DFT results

Formula	Space group	Functional	Lowest ω_opt(Γ) (< 0 if imaginary) [cm⁻¹]
ScInN2	R-3m	r2SCAN+D3(BJ)	142.2
WMoN2	P63/mmc	GGA-PBE	95.73